First-principles data

crystal, space group, case, expt., method, result
stillwellite-type BaBAsO₅, -, -, -, r2SCAN meta-GGA, magnetic moment per atom 0.00 μB per atom
GaVO3, P-1, -, -, r²SCAN+U, bulk elastic modulus 176 GPa
GdAg₇HgSn₃Te₄Se₈, "P1, no. 1", -, -, HSE06 hybrid DFT, calculated Eg 1.07 eV
Ba3Sr4Ge13, P3, -, -, r2SCAN meta-GGA, magnetic moment per atom 0.00 μB per atom
molybdenum trioxide (MoO₃), "C2/c, no. 15", -, MoO3 (Pnma): formation enthalpy -760 kJ/mol, DFT-LDA, formation energy per atom -2.17 eV per atom
Ag₃VTe₄, "P4̄3m, no. 215", -, -, DD-r²SCANH with spin-orbit coupling, Eg^dir − Eg (DD-r2SCANH) 0.23 eV
LaMgGe, "P4/nmm, no. 129", -, -, r2SCAN meta-GGA, largest atomic magnetic moment 0.31 Bohr magnetons; saturation magnetization 0.13 T; spin polarization ratio at the Fermi energy (absolute value) 14 %; magnetic energy difference ΔE = E_other − EFM (lowest-energy other order) 16 meV per magnetic atom
Mg38TeSe31S6, P-6, (10-10) surface, -, r2SCAN meta-GGA, γ_surf 0.63 J m⁻²
Li7Ta11N16, P2/m, -, -, r2SCAN meta-GGA, cell volume per atom 9.8 Å³/atom
BaMgSe₂, "Pnma, no. 62", -, -, r²SCAN+rVV10, formation energy per atom -1.92 eV per atom
NbNi₃, "P2₁/m, no. 11", -, -, r2SCAN meta-GGA, bulk elastic modulus 230 GPa
Na₂₆ScNb₇O₃₂, "P1, no. 1", -, -, HSE06 hybrid DFT, calculated Eg 4.34 eV